First-principles data

| Formula | Space group | System | Theory | Result |
|---|---|---|---|---|
| Sc2Sb2S3Te3 | - | ultrathin sheet | DFT-PBEsol | lattice parameter a 3.913 Å; cell parameter along the b axis 7.005 Å; mean nearest-neighbour distance 2.674 Å; distance between the outermost atomic planes 6.701 Å; average bond length from S to its 3 closest atoms 2.607 Å |
| trigonal ordered Si0.5Ge0.5 | P3m1, #156 | neutral germanium on the silicon site (site 1 of 4), simulation box of 32 atoms | DFT-PBEsol | avg. 1NN radial relaxation around the defect (+ outward, − inward) 0.034 Å; max. displacement of host atoms 0.043 Å |
| rhombohedral GeCr2SiTe6 | R3, #146 | - | PBE+D3(BJ) | highest spin magnetic moment among all atomic sites 3.017 μB |
| cubic Cu4OSe | P-43m, #215 | (110) facet, 13.2 Å thick film | DFT-HSE06 | IP 5.87 eV |